Calculated properties

## thermal ALD of CuAl2 on Al/Cu-terminated θ-CuAl2(101) from Cu(P(CH3)3)(acac), then Al(C2H5)3, doses: 10 Pa for 2 s then 100 Pa for 10 s, with 5 s purges, acac: acetylacetonate
a mean-field microkinetic model on rev-vdW-DF2 (worse than guessing on published processes) results
remark: this model missed its lab check; growth from the precursor alone may be false; the precursor already loosens a ligand as it lands; the model has no sink for the precursor's carbon, so any that stays limits growth; saturation is unsure, as dense layers rebuild the surface; no growth of CuAl2, with solid Al2O3 favoured; that may be false, as this functional puts deposition too far uphill
net growth per cycle of aluminum at a deposition temperature of 100 °C: 0.00 atoms/nm²
net growth per cycle of copper at a deposition temperature of 100 °C: 0.00 atoms/nm²

## thermal ALD of CuAl on Al/Cu-terminated η2-CuAl(001) (axes b < c < a) from Cu(P(CH3)3)Cp, then AlH(CH3)2, doses: 10 Pa for 2 s then 100 Pa for 10 s, with 5 s purges
a mean-field microkinetic model on optB88-vdW//rev-vdW-DF2 (worse than guessing on published processes) results
remark: this model missed its lab check; the precursor already loosens a ligand as it lands; the model has no sink for the precursor's carbon, so any that stays limits growth; growth; the amount may depend on the film's assumed reach; the co-reactant alone keeps depositing its own metal
net growth per cycle of aluminum at a deposition temperature of 100 °C: 30 atoms/nm²
net growth per cycle of copper at a deposition temperature of 100 °C: 26 atoms/nm²

## thermal ALD of CoAl on Al/Co-terminated CoAl(110) from Co(iPr-dad)2, then Al(C2H5)3, doses: 10 Pa for 2 s then 100 Pa for 10 s, with 5 s purges, iPr-dad: 1,4-diisopropyl-1,4-diazabutadiene
a mean-field microkinetic model on optB88-vdW//rev-vdW-DF2 (worse than guessing on published processes) results
remark: this model missed its lab check; the model has no sink for the precursor's carbon, so any that stays limits growth; no growth of CoAl, with solid C favoured; that may be false, as this functional puts deposition too far uphill; the co-reactant alone keeps depositing its own metal
net growth per cycle of aluminum at a deposition temperature of 300 °C: 0.14 atoms/nm²

## Ni(PF3)4/Al(CH3)3 thermal ALD of Ni2Al3 (Ni(PF3)4 dosed first) on Al-terminated Ni2Al3(10-11), doses: 10 Pa for 2 s then 100 Pa for 10 s, with 5 s purges
a mean-field microkinetic model on optB88-vdW//rev-vdW-DF2 (worse than guessing on published processes) results
remark: this model missed its lab check; saturation is unsure, as dense layers rebuild the surface; no growth of Ni2Al3, with solid C favoured; that may be false, as this functional puts deposition too far uphill
net growth per cycle of aluminum at a deposition temperature of 200 °C: 0.00 atoms/nm²
net growth per cycle of nickel at a deposition temperature of 200 °C: 0.00 atoms/nm²
net growth per cycle of aluminum at a deposition temperature of 300 °C: 0.0070 atoms/nm²
net growth per cycle of nickel at a deposition temperature of 300 °C: 0.00 atoms/nm²

## thermal ALD of NiAl on Al-terminated NiAl(100) from Ni(CH2CHCH2)Cp, then Al(CH3CH(CH2)CH3)3, doses: 10 Pa for 2 s then 100 Pa for 10 s, with 5 s purges
a mean-field microkinetic model on optB88-vdW//rev-vdW-DF2 (worse than guessing on published processes) results
remark: this model missed its lab check; growth from the precursor alone may be false; the precursor already loosens a ligand as it lands; the model has no sink for the precursor's carbon, so any that stays limits growth; no growth of NiAl, with solid Al4C3 favoured; that may be false, as this functional puts deposition too far uphill; the co-reactant alone keeps depositing its own metal
net growth per cycle of aluminum at a deposition temperature of 100 °C: 0.00 atoms/nm²
net growth per cycle of nickel at a deposition temperature of 100 °C: 0.00 atoms/nm²

## IrF6/Al(CH3)3/H2 thermal ALD of IrAl (dosed in that order) on Al/Ir-terminated IrAl(110), doses: 10 Pa for 2 s then 100 Pa for 10 s then 100 Pa for 10 s, with 5 s purges
a mean-field microkinetic model on rev-vdW-DF2 (worse than guessing on published processes) results
remark: this model missed its lab check; some by-products' volatility is assumed; saturation is unsure, as dense layers rebuild the surface; by-products leave only because the model's crowding weakens their binding; self-limited growth, off the film's composition, with solid AlF3 favoured; the cycles swing, perhaps falsely, and their mean is taken
net growth per cycle of aluminum at a deposition temperature of 300 °C: 0.012 atoms/nm²

## thermal ALD of Al3Sc on Al/Sc-terminated Al3Sc(111) from Sc(Me-amd)3, then AlH3(N(CH3)3), doses: 10 Pa for 2 s then 100 Pa for 10 s, with 5 s purges, Me-amd: N,N'-dimethylacetamidinate
a mean-field microkinetic model on rev-vdW-DF2 (worse than guessing on published processes) results
remark: this model missed its lab check; the precursor already loosens a ligand as it lands; the model has no sink for the precursor's carbon, so any that stays limits growth; saturation is unsure, as dense layers rebuild the surface; no growth of Al3Sc, with solid AlN favoured; that may be false, as this functional puts deposition too far uphill
net growth per cycle of aluminum at a deposition temperature of 300 °C: 0.017 atoms/nm²

## thermal ALD of RhAl on Al/Rh-terminated RhAl(110) from [RhCl(CO)2]2, then AlH3(N(CH3)3), doses: 10 Pa for 2 s then 100 Pa for 10 s, with 5 s purges
a mean-field microkinetic model on optB88-vdW//rev-vdW-DF2 (worse than guessing on published processes) results
remark: this model missed its lab check; growth from the precursor alone may be false; the model has no sink for the precursor's carbon, so any that stays limits growth; growth, off the film's composition, with solid C favoured; the co-reactant alone keeps depositing its own metal; the cycles swing, perhaps falsely, and their mean is taken
net growth per cycle of aluminum at a deposition temperature of 100 °C: 28 atoms/nm²